Simulation summary

V2OF4 [C2/c] by DFT (r2SCAN) → mean distance from F to its 2 nearest neighbours 2.006 Å